According to transition-state theory on r²SCAN+rVV10, a single tantalum atom on the (100) face of iridium (remark: this method missed its lab check on barriers; the prefactor is assumed, and may be tenfold off) has a rate constant k$_{ex}$(25 °C) per path for exchange with a surface atom of 4e-10 s⁻¹, a rate constant k$_{ex}$(100 °C) per path for exchange with a surface atom of 9.5e-06 s⁻¹, a rate constant k$_{ex}$(250 °C) per path for exchange with a surface atom of 0.90 s⁻¹ and a rate constant k$_{ex}$(400 °C) per path for exchange with a surface atom of 520 s⁻¹.

At the HSE06 ΔSCF on r²SCAN+rVV10 geometries level, a C atom (in C6H14N; bonded to H, N and 2 C; one of 2 alike) of the adsorbed product of the step SiH3(NiPr2) → SiH3* + NiPr2* on clean (110) face of TiO$_2$ in the rutile structure (adsorbed at an areal density of 0.87/nm²) (remark: not checked against measurements; the product may have lower forms) shows a core-level C 1s binding-energy shift (relative to C bonded to H, N and 2 C in gaseous SiH3(NiPr2)) of -0.11 eV.

At the ωB97X-D3(BJ) level, gaseous Rh(Me-amd)(SiH2Cl)Cl(CO) (Me-amd: N,N'-dimethylacetamidinate) shows a magnitude of the dipole moment of 4.67 D.

At the r²SCAN level, sulfur replacing oxygen paired with fluorine replacing oxygen in m-HfO$_2$ (net charge -1, at the O lattice position having 3 Hf atoms 2.04 to 2.14 Å away) (remark: such values missed their lab check) shows an initial-state O 1s BE shift vs. pristine bulk (one atom, 2.4 Å from defect center) of 0.02 eV, an initial-state O 1s BE shift vs. pristine bulk (one atom, 3.1 Å from defect center) of 0.02 eV, an initial-state O 1s BE shift vs. pristine bulk (one atom, 3.2 Å from defect center) of -0.41 eV, an initial-state O 1s BE shift vs. pristine bulk (one atom, 3.3 Å from defect center) of -0.40 eV, an initial-state O 1s BE shift vs. pristine bulk (one atom, 3.4 Å from defect center) of 0.08 eV and an initial-state O 1s BE shift vs. pristine bulk (one atom, 3.7 Å from defect center) of 0.02 eV.

At the r²SCAN+rVV10 level, the reaction O-H* + O-Ti(NMe2)3* → (O)2Ti(NMe2)2* + HNMe2 (later ligand exchange; following O-H* + Ti(NMe2)4 → O-Ti(NMe2)3* + HNMe2; the grafted Ti is bonded to one O and one OH of the surface) on hydroxylated hexagonal La$_2$O$_3$(0001) surface with 10.0 OH/nm² (slab model with a 1.20 nm² lateral cell) shows a ZPE contribution to the activation energy of -0.10 eV.

At the RPBE//rev-vdW-DF2 level, Al(CH3CH(CH2)CH3)3 adsorbed on Al/Sc-terminated Al3Sc(111) precovered with 3.4 N(CH3)2 per nm² (slab area 2.03 × 10⁻¹⁴ cm² per cell) (remark: the same calculation in rev-vdW-DF2 missed its lab check on clean surfaces) shows an adsorption energy E$_{ads}$ (negative = bound) of 0.47 eV.

According to HSE06, a near-interface In vacancy at HfO$_2$ on In-terminated InAs(001) (0.2 Å deep in InAs from its bottom cation-terminated (001) interface with HfO$_2$ (interface 2), site with 2 As and 3 O nearest neighbors) (remark: one site in one model; the carrier is trapped on other atoms nearby; the defect moves or rebonds away from this site) has a total spin magnetisation in charge state 0 of 1 μB, a minimum O-As distance across the vacancy (q = 0) of 1.83 Å and a largest local magnetic moment by Hirshfeld analysis, on In, charge state 0 of 0.36 μB.

At the collision-limit rate theory on ωB97M-V//ωB97X-D3(BJ) level, the reaction CuI + HN(CH$_3$)$_2$ → Cu(N(CH$_3$)$_2$) + HI in the gas phase (remark: this method missed its lab check on rates; no saddle was found, and the real rate may be far lower; the pair may be trapped as a complex) shows a common logarithm of an upper bound on the high-pressure-limit reaction probability per collision at 100 °C of -27.3, a common logarithm of an upper bound on the high-pressure-limit reaction probability per collision at 200 °C of -21.6, a common logarithm of an upper bound on the high-pressure-limit reaction probability per collision at 300 °C of -17.8 and a common logarithm of an upper bound on the high-pressure-limit reaction probability per collision at 400 °C of -15.2.

According to r²SCAN, a freestanding nanowire (growth direction [2$\bar{1}$$\bar{1}$0], diameter 0.74 nm) of Al$_3$Cu$_2$ [P$\bar{3}$m1, trigonal] (Al$_7$Cu$_5$ per period, 12 atoms in total) has a broken-bond fraction of the ideal bulk-truncated structure (bulk bonds ≤ 3 Å) of 33 % and a fraction of atoms with CN < CN_bulk in the ideal bulk-truncated structure of 83 %.

At the r²SCAN level, a single N atom inserted into amorphous Ta$_4$N (avg. over cells, w/o ZPE) (remark: not checked against measurements; exchange with the host's own atoms wasn't searched, and may be easier; for H in metallic glasses such barriers are mostly above the measured ones; a learned potential made the glass) shows an E$_a$ for permeation from N$_2$(g) per atom of -0.67 eV and an energy barrier to diffusion E$_{diff}$ of 2.17 eV.

According to LAK on r²SCAN geometries, an O atom (bonded to 3 Ga at 1.91 to 1.96 Å) in amorphous In-Ga-Zn oxide (In:Ga:Zn = 2:3:1) (defect-free, quenched sample 4) (remark: such values missed their lab check; a learned potential made the glass; the sign means little, as η is near 1) has a C_Q (e²qQ/h) of ¹⁷O of 3.95 MHz.

At the r²SCAN level, a zinc–sulfur divacancy in zinc-blende ZnS (minimum-energy configuration at every charge state) (remark: not checked against measurements) shows a P$_{min}$ (q = 0), lowest principal value of the elastic dipole tensor P$_{ij}$ (P > 0 for expansion) of 0.1 eV, a middle principal value of the elastic dipole tensor P$_{ij}$ at q = 0 (positive = expands the crystal) of 2.5 eV and a maximum eigenvalue of the elastic dipole tensor P$_{ij}$ for q = 0 (positive = expansive) of 2.5 eV.

According to r²SCAN ΔSCF on r²SCAN+rVV10 geometries, a C atom (in C4H10Ga; bonded to 3 H and C; one of 2 alike) of the adsorbed product of the step O-H* + GaEt3 → O-GaEt2* + C2H6 on hydroxylated bixbyite In2O3(111), with 3.4 bridging OH per nm² (coverage 0.56 per nm²) (remark: its lab check passed, but had no case like this; the product may have lower forms) has a C 1s core ionization energy (relative to the vacuum level of the surface with no adsorbate, calibrated using one experimental peak) of 288.78 eV.

According to HSE06, an O vacancy with added 2 H near the interface of amorphous La2O3 on amorphous SiO2 (6.0 Å into the amorphous SiO2 from interface 1) (remark: one site in one model; the passivant doesn't stay bonded at the defect; includes a wider rearrangement of the stack; an unsure charge correction; this method missed its lab check) has a +4/0 CTL referenced to the VBM of amorphous La$_2$O$_3$ of 0.86 eV.

According to r²SCAN, an O atom (bonded to 2 In and 2 Zn; 2.96 Å from the defect) at interstitial H (charge +1; as a hydroxyl; nearest metals Zn at 2.4 Å, Ga at 2.4 Å, Zn at 2.6 Å, In at 2.7 Å and Ga at 2.8 Å) in amorphous In-Ga-Zn oxide (In:Ga:Zn = 1:1:4) (remark: such values missed their lab check; a learned potential made the glass; includes a lasting rearrangement of the glass) has a C_Q (e²qQ/h) of ¹⁷O of 2.10 MHz and a η (EFG) of 0.43.

According to rev-vdW-DF2, the reaction Co(tmeda)Cl2* + SiCl3* → Co(tmeda)Cl* + SiCl4* on Si-terminated CoSi2(111) (tmeda: tetramethylethylenediamine) (remark: close to its periodic image, so may depend on the cell's size; further bonds break past the saddle) has a ZPE difference between transition state and initial state of 0.00 eV.